trigonal Ti3NbTl2C2 in P3m1, no. 156
functional: RPA on RPBE's orbitals, for r2SCAN+rVV10's lowest face
surface energy by the RPA: 1.95 J/m²

cubic Ir2BeSi in Fm-3m, no. 225
functional: RPA on RPBE's orbitals, for r2SCAN's lowest face
surface energy by the RPA: 1.91 J/m²

tetragonal TaPd in P4/nmm, no. 129
functional: RPA on RPBE's orbitals, for r2SCAN's lowest face
surface energy by the RPA: 2.36 J/m²

anti-CdI2-type dititanium oxide
functional: RPA on RPBE's orbitals, for r2SCAN's lowest face
surface energy by the RPA: 1.89 J/m²